Simulation summary

1T-titanium diselenide [P-3m1, #164] / r²SCAN+rVV10 / formation energy: -1.30 eV/atom
YCoB4 [Cmmm, #65] / r2SCAN meta-GGA / mass per unit volume: 5.58 g/cm³ / formation energy ΔE_cp relative to the most competing phases: -9 meV atom⁻¹